DFT results

Si at the Σ9 (221)[1-10] symmetric tilt grain boundary in fcc Rh, one solute atom per 0.87 nm²
functional: DFT-r2SCAN
remark: this method missed its lab check
segregation energy from a substitutional site in bulk Rh (negative if bound) (most stable site): -0.55 eV

cyclo[C(CH2CH)CH(O)CHCHCHCH](ads) + O(ads) → cyclo[C(CHCH)CH(O)CHCHCHCH](ads) + OH(ads) on Ru(10-11)
functional: rev-vdW-DF2
remark: not checked against measurements
reaction energy (each species adsorbed separately): 0.00 eV